Calculated properties

Y3Al (Pm-3m), (111) surface, 10.9 Å film / r2SCAN+SOC (remark: doubtful: it includes the strain energy of another functional's geometry) / surface energy γ 1.1 J/m²
Ag₃NO₃Se (R3c), Mn_Ag defect, 1 in every 12 substituted / DFT-PBEsol (remark: doubtful: the moment doesn't fit the electron count, so bands are partly filled on this k-mesh) / calculated energy of the lowest unoccupied state relative to the highest occupied state 0.000 eV
InSn3, (0001) film, about 11 Å thick, with Al for the outermost In / DFT (LDA) / E_vac − EF 4.3 eV
phenacite-type Zn₂GeO₄, Cu_Zn defect (site 1 of 2), 1 in every 12 substituted / DFT-r2SCAN / unit cell dimension a 14.21 angstrom / lattice parameter c 9.489 angstrom / average distance from the impurity site to the 4 nearest atoms 1.949 angstrom / volumetric strain based on volume per atom -0.395 %
AlGa₃Zr₃ (C2/m) / PET-MAD-S 1.6 (machine-learned potential) / lowest zone-centre optic mode frequency (negative when imaginary) 75.15 1/cm
Ir₄YMg (F4̄3m), neutral Ir_Mg defect, 24-atom supercell / DFT-HSE06 / D(E) averaged from about 0.4 eV below to about 0.4 eV above EF 0.597 states/eV per atom
Cr₂SrAs₂ (I4/mmm), neutral V_Cr defect, 25-atom supercell / OFR2 (remark: not the ground state) / D(E) averaged from about 0.4 eV below to about 0.4 eV above EF 0.632 states/eV per atom / DOS spin polarization near EF 0.30 % / total spin magnetic moment of the cell 21.23 Bohr magnetons / largest local spin magnetic moment μ_spin 2.621 Bohr magnetons
ZrSnBr₆ (R3̄) / DFT-r2SCAN / unit cell dimension a 6.908 angstrom / lattice parameter c 19.02 angstrom